When the (010) surface plane of Ga3Al2N2Sb3 (Cm, no. 8) (3.8 Å slab) is calculated with DFT (r2SCAN), the γ_surf is 0.09 J m-2.

When a neutral Co-on-Zr antisite defect in Zr2CoNi3Si4 (P-4m2, no. 115) (40 atoms/cell) is calculated with DFT (LDA) (remark: doubtful: the smearing may have much effect on the result), the spin polarization P close to the Fermi level is -5.44 %, the total spin magnetic moment of the cell is 1.162 μB and the largest single-site spin moment (m_max) is 1.055 μB.

We ran DFT (r2SCAN) on a neutral vacant Ca site in Ca2Pd2Cu (Immm, no. 71) (30 atoms/cell) and found that its average outward displacement of the defect's nearest neighbors is -0.023 Å and its maximum atomic displacement in the host lattice is 0.242 Å.

When a thin film exposing the (110) face of ZrTaRu (roughly 11 Å in thickness, outermost Ru sites occupied by Fe) is calculated with DFT-PBEsol, the average nearest-neighbour interatomic distance is 2.596 Å, the z_max − z_min of the atomic positions is 9.195 Å and the distance from a substituent to the closest unsubstituted atom of the slab is 2.435 Å.

When the (101) surface plane of Ta4GeSi (P4/mcc, no. 124) (7.9 Å slab) is calculated with DFT-PBEsol, the γ_surf is 2.61 J m-2.

We ran vdW-DF-C09 on the (010) surface plane of Sn5BiSe6 (C2/m, no. 12) (12.4 Å slab) and found that its workfunction is 3.69 eV.

We ran DFT-PBEsol on a substitutional Ag impurity in S (P3221, no. 154) (on 1 of 54 sublattice sites) and found that its substitution energy E_sub is 0.88 eV.

We ran DFT (r2SCAN) on a Se-on-Te substitution (site 1 of 2) in Sn2S3Te (P1, no. 1) (on 1 of 4 sublattice sites) (remark: doubtful: it includes the strain energy of another functional's geometry) and found that its substitution energy E_sub is -0.58 eV.

When a neutral Ta vacancy in NaSrTa2O6 (Cmmm) (30-atom cell) is calculated with HSE03+SOC, the D(E) averaged from about 0.4 eV below to about 0.4 eV above E_F is 0.435 states/eV per atom.

When the (001) surface plane of MnCoPt2Ni2 (P2/m, no. 10) (12.7 Å slab) is calculated with hybrid DFT (HSE06), the D(E) averaged from about 0.2 eV below to about 0.2 eV above E_F is 0.221 states/eV per atom, the spin polarization P close to the Fermi level is -15.79 % and the largest single-site spin moment (m_max) is 4.007 μB.

Measurements on MnSn2 (I4/mcm) find an ordered moment of 2.33 μB (for Mn). When MnSn2 (I4/mcm, no. 140) is calculated with DFT-PBEsol, the D(E) averaged from about 0.4 eV below to about 0.4 eV above E_F is 0.604 states/eV per atom, the spin polarization P close to the Fermi level is -28.39 % and the largest single-site spin moment (m_max) is 2.266 μB.

We ran DFT (LDA) on the (010) surface plane of Nb2IrPdSi2 (Pmc21, no. 26) (14.6 Å slab) and found that its D(E) averaged from about 0.2 eV below to about 0.2 eV above E_F is 0.739 states/eV per atom.

We ran DFT (r2SCAN) on a neutral Cu-on-Ti antisite defect (site 2 of 3) in Ti5CuAl4 (P4/mmm, no. 123) (40 atoms/cell) and found that its average outward displacement of the defect's nearest neighbors is -0.039 Å and its maximum atomic displacement in the host lattice is 0.109 Å.

When a neutral interstitial N atom in Pd5CdP (P4/mmm, no. 123) (28 atoms/cell) is calculated with DFT (r2SCAN), the D(E) averaged from about 0.4 eV below to about 0.4 eV above E_F is 0.314 states/eV per atom.

We ran GW (G0W0 from HSE06) on Ga3AlP3As (Pm, no. 6) and found that its calculated E_g is 2.32 eV.

When HfUN2 (P4/mmm) is calculated with hybrid DFT (HSE06), the D(E) averaged from about 0.4 eV below to about 0.4 eV above E_F is 0.536 states/eV per atom and the ΔH_mix relative to UN (Fm-3m) and HfN (Fm-3m) is 62.36 meV atom⁻¹.

When the (001) surface plane of Sr3ZnIn (Cmcm, no. 63) (5.6 Å slab) is calculated with hybrid DFT (HSE06) (remark: doubtful: it includes the strain energy of another functional's geometry), the γ_surf is 0.48 J m-2.

When a neutral Hg-on-Zn antisite defect (site 3 of 4) in Cd3HgZn4S8 (Pm, no. 6) (32 atoms/cell) is calculated with hybrid DFT (HSE06), the calculated largest energy gap near the Fermi level is 1.956 eV and the calculated HOMO-LUMO gap is 1.956 eV.

When LaRhAgGa2 (Cmme, no. 67) is calculated with hybrid DFT (HSE06), the D(E) averaged from about 0.4 eV below to about 0.4 eV above E_F is 0.434 states/eV per atom.

When a neutral vacant Zn site in spinel ZnCo2O4 (28 atoms/cell) is calculated with DFT (r2SCAN), the total spin magnetic moment of the cell is 2 μB and the largest single-site spin moment (m_max) is 0.237 μB.

We ran DFT-PBEsol on a neutral vacant As site in GaBAsSb (Pmm2, no. 25) (32 atoms/cell) (remark: doubtful: a label or description may not fit the structure that was computed) and found that its D(E) averaged from about 0.4 eV below to about 0.4 eV above E_F is 0.126 states/eV per atom.

When Ag3Cu (P4/nmm, no. 129) is calculated with DFT-PBEsol, the mean atomic volume is 15.3 A^3/atom.

When a neutral Ge-on-Pd antisite defect (next to 2 Ge and 10 Pd) in Pd8Ge (I4/mmm, no. 139) (27-atom host supercell, Pd-rich regime) is calculated with DFT (r2SCAN), the formation enthalpy is 0.21 eV.

We ran SevenNet-0 (machine-learned potential) on CuGaOS (P21/c, no. 14) (remark: doubtful: it relaxed to a cell whose proportions differ from the given one's by over 8%) and found that its G_Hill is 15.13 GPa, its Young's modulus E in the Hill approximation is 38.31 GPa, its ν_H is 0.266, its v_L (polycrystal) is 3.280 km/s, its polycrystalline transverse sound velocity is 1.853 km/s and its Θ_D (elastic) is 238.2 K.